First-principles data

1. non-crystalline SiO2 with 4.1 surface OH groups per square nanometer, reaction O-H* + HfCp(NMe2)3 → O-Hf(C5H5)(NMe2)2* + HNMe2 (HfCp(NMe2)3 = (cyclopentadienyl)tris(dimethylamido)hafnium) at a full inhibitor layer of 1,2,4-triazole (bound by triazole + OH* → C2H2N3* + H2O; 3.4 per nm²), 1.45 nm² cell, gas at 10 Pa: transition-state theory on HSE06-D3(BJ)//r²SCAN+rVV10 (remark: not checked against measurements; from a constrained structure, not a true saddle; one patch of a glass that a learned potential made; the slab has a lower form; with estimated vibrations) log10 of the rate constant from the adsorbed state in s⁻¹ at 250 °C -8.0